Calculated properties

## 3C-SiC (F-43m), B on C's site next to B on C's site, 3C polytype, charge -1, spin 1/2, about C2v symmetry, nucleus: Si with 4 C at 1.88 to 1.89 Å, 4.79 Å from the atom with the most spin, mean of 2 alike
DD-PBE0 on HSE06 geometries results
remark: the isotropic part lacks core polarization
isotropic ²⁹Si hyperfine coupling a: -4.25 MHz
axial ²⁹Si hyperfine coupling b (A∥ = a + 2b): -1.56 MHz